Computed values

SiOCH model surface of methylated a-SiO2 (2.8 Si-CH3/nm², 1.4 OH/nm²), reaction O-[C3H9Si]* + Si(OH)(OtBu)3 → O-Si(OtBu)3* + [C3H9Si]OH (Si(OH)(OtBu)3 = tris(tert-butoxy)(hydroxy)silane) at a full inhibitor layer of (dimethylamino)trimethylsilane (bound by SiMe3(NMe2) + H* → SiC3H9* + C2H7N; 0.7 per nm²), 1.45 nm² of surface per supercell | rev-vdW-DF2//r2SCAN+rVV10 (remark: not checked against measurements; one patch of a glass that a learned potential made; the slab may have a lower form) | ΔE, separated reactants → adsorbed products -0.72 eV | ΔE, separated reactants → separated products -0.21 eV
Cu2O(100) with 5.6 bridging OH per nm² (a model of copper's native oxide), carrying the product of O-H* + Ru(acac)2(CO)2 → O-Ru(acac)(CO)2* + Hacac, H2 adsorbed, 1.43 nm² cell, gas at 10 Pa | transition-state theory on HSE06-D3(BJ)//r2SCAN+rVV10 (remark: not checked against measurements; the precursor's own reaction is doubtful; the reference surface relaxed to a lower form) | log10 of the equilibrium fractional coverage by the intact molecule at 250 °C, ignoring reactions -2.1
clean Mo(110) surface, reaction [C4H7O]* + MoCl5 → Cl* + [C4H7O]MoCl4* at a full inhibitor layer of butanal (bound by butanal → C4H7O* + ½ H2; 5.9 per nm²), less one molecule per cell,, 1.54 nm² slab cell, gas phase at 10 Pa | transition-state theory on optB88-vdW//r2SCAN+rVV10 (remark: not checked against measurements; each molecule is taken to wait as the bound ion; from a constrained structure, not a true saddle; the adsorbed precursor is ionized, so this holds only at about one per cell; the rate leaves out the wait in a deeper state, so may be far too fast; the top may be a constrained point on the way into the layer; with estimated vibrations) | lg(k/s⁻¹) for the reaction starting from the adsorbed state, 400 °C 8.2
clean TiN(100), reaction [C8H17S]* + Ru(tmm)(CO)3 → [C8H17S]Ru(tmm)(CO)2* + CO (Ru(tmm)(CO)3 = tricarbonyl(trimethylenemethane)ruthenium) at a full inhibitor layer of 1-octanethiol (bound by OctSH → C8H17S* + ½ H2; 5.6 per nm²), less one molecule per cell,, 1.78 nm² slab cell, gas phase at 10 Pa | transition-state theory on r2SCAN+rVV10 (remark: not checked against measurements; from a constrained structure, not a true saddle; the reference layer relaxed to a lower form; with estimated vibrations) | log10 of the reactive uptake coefficient at 250 °C -33.9
clean Ru(0001) surface, reaction [C11H26NSi]* + Hf(NMe2)4 → NMe2* + [C11H26NSi]Hf(NMe2)3* (Hf(NMe2)4 = tetrakis(dimethylamido)hafnium) at a full inhibitor layer of (dimethylamino)dimethyl(octyl)silane (bound by SiMe2(nOct)(NMe2) → SiC12H28N* + ½ H2; 1.9 per nm²), less one molecule per cell,, 1.57 nm² of surface per supercell | optB88-vdW//r2SCAN+rVV10 (remark: not checked against measurements; from a constrained structure, not a true saddle; the reference layer relaxed to a lower form) | ETS − E(separated reactants) 1.47 eV | surface reaction barrier starting from the adsorbed state 2.76 eV
Si0.5Ge0.5(100) with OH on each dimer's Si and H on its Ge, on alternate sides of the row, tricarbonyl(trimethylenemethane)ruthenium adsorbed on a full inhibitor layer of (dimethylamino)trimethylsilane (bound by SiMe3(NMe2) + H* → SiC3H9* + C2H7N; 3.3 per nm²), less one molecule per cell,, 1.22 nm² slab cell, gas phase at 10 Pa | transition-state theory on r2SCAN+rVV10 (remark: not checked against measurements; one random arrangement of the alloy; with estimated vibrations) | log10 of the equilibrium fractional coverage by the intact molecule at 250 °C, ignoring reactions -9.0
O-MoCl4*-bearing amorphous WO3 surface (4.1 OH per nm², representing native WOx) formed by O-H* + MoCl5 → O-MoCl4* + HCl, reaction MoCl4* + H2 → MoHCl3* + HCl, 1.46 nm² of surface per supercell | r2SCAN+rVV10 (remark: one patch of a glass that a learned potential made; the precursor's own reaction is doubtful) | final-state (FS) bond length of the new Mo–H bond 1.66 angstrom
a-HfO2 with an OH site density of 6.7 sites/nm², reaction O-H* + Hf(MeCp)2Me2 → O-Hf(MeCp)Me2* + MeCpH (Hf(MeCp)2Me2 = dimethylbis(methylcyclopentadienyl)hafnium) at a full inhibitor layer of acetylacetone (enol) (bound by Hacac + OH* → C5H7O2* + H2O; 3.3 per nm²), 1.19 nm² slab cell, gas phase at 10 Pa | transition-state theory on rev-vdW-DF2//r2SCAN+rVV10 (remark: not checked against measurements; from a constrained structure, not a true saddle; one patch of a glass that a learned potential made; the final products' energy is unknown; with estimated vibrations) | log10(net TOF / s⁻¹) at 150 °C, without competing reactions -53.7 | log10(net TOF / s⁻¹) at 250 °C, without competing reactions -44.0 | log10(net TOF / s⁻¹) at 350 °C, without competing reactions -37.3
dimerized Si(100)-(2×1) slab bearing one NH2 per dimer along one side of the row and one H per dimer along the other, reaction N-H* + Hf(NEtMe)4 → N-Hf(NEtMe)3* + HNEtMe (Hf(NEtMe)4 = tetrakis(ethylmethylamido)hafnium), 1.18 nm² of surface per supercell | optB88-vdW//r2SCAN+rVV10 (remark: not checked against measurements) | ΔE, separated reactants → adsorbed products -1.50 eV | ΔE, separated reactants → separated products -0.75 eV | E_des of the gaseous product 0.75 eV
bare Pt(111), reaction Ru(acac)3 → Ru(acac)2* + acac* (Ru(acac)3 = tris(acetylacetonato)ruthenium), 1.67 nm² cell | r2SCAN+rVV10 (remark: this method missed its lab check on barriers; a higher saddle may lie on the way; its electronic state is in doubt; the adsorbed molecule has a nearly broken bond; the saddle may be that of another motion) | surface reaction barrier starting from the adsorbed state 0.90 eV
bare Mo(110) versus α-cristobalite SiO2(101) with 4.9 OCH3 per nm², initial uptake of MoCl5 with no inhibitor, precursor partial pressure 10 Pa | transition-state theory on optB88-vdW//r2SCAN+rVV10 (no better than guessing on published processes) (remark: r2SCAN+rVV10 missed its lab check on sticking probabilities; first steps on ideal surfaces, not a film's selectivity; the limits are for a further step that takes 1 s or no time; this approach missed its lab check on selectivity; uptake on Mo(110) may be too high; uptake on methoxylated cristobalite may be too low) | lower limit of log10 of the uptake rate on Mo(110) over that on methoxylated cristobalite (250 °C) 10.6 | lower limit of log10 of the uptake rate on Mo(110) over that on methoxylated cristobalite (400 °C) 9.6 | lower limit of log10 of the uptake rate on Mo(110) over that on methoxylated cristobalite (550 °C) 8.9 | upper limit of log10 of the uptake rate on Mo(110) over that on methoxylated cristobalite (250 °C) 29.3 | upper limit of log10 of the uptake rate on Mo(110) over that on methoxylated cristobalite (400 °C) 27.0 | upper limit of log10 of the uptake rate on Mo(110) over that on methoxylated cristobalite (550 °C) 25.6
clean Cu(100) surface, reaction [C4H9S]* + Ru(EtCp)2 → EtCp* + [C4H9S]Ru(EtCp) (Ru(EtCp)2 = bis(ethylcyclopentadienyl)ruthenium) at a full inhibitor layer of butanethiol (bound by BuSH → C4H9S* + ½ H2; 5.9 per nm²), 1.01 nm² slab cell, gas phase at 10 Pa | transition-state theory on optB88-vdW//r2SCAN+rVV10 (remark: not checked against measurements; a surface atom is drawn up, over an unknown barrier; an inhibitor lifts off the surface, over an unknown barrier; crowded by its periodic images; from a constrained structure, not a true saddle; with estimated vibrations) | lg(k/s⁻¹) for the reaction starting from the adsorbed state, 250 °C -28.5
a-Al2O3 with an OH site density of 7.2 sites/nm², inhibitor layer of (3-aminopropyl)triethoxysilane (bound by APTES + H* → SiC7H18NO2* + C2H6O), 1.11 nm² of surface per supercell | r2SCAN+rVV10 (remark: this method missed its lab check on layers' densities and losses; one more molecule would fit; one patch of a glass that a learned potential made; the slab has a lower form) | stepwise reaction energy per added molecule for a coverage increase from 0 to 0.9 molecules/nm² -2.16 eV
clean W(110) surface, tris(acetylacetonato)ruthenium adsorbed, 1.48 nm² of surface per supercell | r2SCAN+rVV10 (remark: crowded by its periodic images; the adsorbed molecule has a nearly broken bond) | molecular ΔE_ads (negative for binding) -7.93 eV
clean TiC(100), reaction [C4H9S]* + Hf(NMe2)4 → NMe2* + [C4H9S]Hf(NMe2)3 (Hf(NMe2)4 = tetrakis(dimethylamido)hafnium) at a full inhibitor layer of butanethiol (bound by BuSH → C4H9S* + H*; 2.5 per nm²), less one molecule per cell,, 1.21 nm² of surface per supercell | rev-vdW-DF2//r2SCAN+rVV10 (remark: not checked against measurements; crowded by its periodic images; from a constrained structure, not a true saddle) | surface reaction barrier starting from the adsorbed state 1.42 eV
distorted bare cubic TaN(100) surface, reaction RuCpEt(CO)2 → C9H9O2Ru* + H* (by C-H scission, with the H going to the surface's N; RuCpEt(CO)2 = dicarbonyl(cyclopentadienyl)(ethyl)ruthenium), 1.54 nm² slab cell, gas phase at 10 Pa | transition-state theory on rev-vdW-DF2//r2SCAN+rVV10 (remark: this method missed its lab check on sticking probabilities; a structure isn't fully relaxed; its electronic state is in doubt; the ideal slab's distortion is peculiar to this cell; the product can fall back, so it assumes a further step that takes 1 s; with estimated vibrations) | log10(net TOF / s⁻¹) at 150 °C, without competing reactions -10.3 | log10(net TOF / s⁻¹) at 250 °C, without competing reactions -8.3 | log10(net TOF / s⁻¹) at 350 °C, without competing reactions -7.0 | log10(net TOF / s⁻¹) at 450 °C, without competing reactions -6.0
native oxide of Co metal (wurtzite CoO(0001) model, 5.7 bridging OH groups per nm²), reaction Ru(EtCp)2 → C14H17Ru* + H* (by C-H scission, and then H2O leaves to the gas; Ru(EtCp)2 = bis(ethylcyclopentadienyl)ruthenium) at a full inhibitor layer of (dimethylamino)trimethylsilane (bound by SiMe3(NMe2) + H* → SiC3H9* + C2H7N; 2.8 per nm²), 1.40 nm² slab cell, gas phase at 10 Pa | transition-state theory on r2SCAN+rVV10 (remark: not checked against measurements; from a constrained structure, not a true saddle; the highest top is that of the by-product's leaving; the true top may be higher; with estimated vibrations) | log10(net TOF / s⁻¹) at 150 °C, without competing reactions -29.1 | log10(net TOF / s⁻¹) at 250 °C, without competing reactions -23.7 | log10(net TOF / s⁻¹) at 350 °C, without competing reactions -20.1
OH-terminated disordered RuO2 layer on Ru(0001) at 3.8 OH/nm², modelling native ruthenium oxide, reaction RuCpEt(CO)2 → RuC7H5O2* + C2H5* (RuCpEt(CO)2 = dicarbonyl(cyclopentadienyl)(ethyl)ruthenium), 1.57 nm² of surface per supercell | RPBE//r2SCAN+rVV10 (remark: not checked against measurements; its electronic state is in doubt; one patch of a glass that a learned potential made) | reaction energy to the adsorbed products relative to the separated reactants (annealed surface) 0.40 eV
amorphous Si3N4 with 4.3 NH2 and 4.3 NH per nm², (cyclopentadienyl)tris(dimethylamido)hafnium adsorbed on a full inhibitor layer of octylphosphonic acid (bound by OctPO3H2 + NH2* → PC8H18O3* + NH3; 4.3 per nm²), less one molecule per cell,, 1.16 nm² cell | r2SCAN+rVV10 (remark: one patch of a glass that a learned potential made; the reference layer relaxed to a lower form; the slab has a lower form) | minimum distance between hydrogen atoms of the molecule and hydrogen atoms of the inhibitors 2.13 angstrom | height of the precursor's Hf relative to the undisturbed layer's topmost non-H atom 2.2 angstrom | sum of the Bader net atomic charges over the adsorbed molecule 0.02 e